Simulation summary

monoclinic Ni2ZnAgF8 [C2/m, #12], at 300 K
functional: r2SCAN+U
median free path (heat carriers): 10 nm
median speed (heat carriers): 2.4 km/s
median lifetime (heat carriers): 3.8 ps

orthorhombic LaPS [Pnma, #62], at 600 K
functional: r2SCAN
median free path (heat carriers): 13 nm
median speed (heat carriers): 2.7 km/s
median lifetime (heat carriers): 5.0 ps

BaCa4Se5 [C2/m], at 600 K
functional: r2SCAN+rVV10
median free path (heat carriers): 14 nm
median speed (heat carriers): 2.3 km/s
median lifetime (heat carriers): 5.7 ps

olivine-type Mg2SiS4 [Pnma], at 600 K
functional: r2SCAN
median free path (heat carriers): 13 nm
median speed (heat carriers): 3.4 km/s
median lifetime (heat carriers): 3.3 ps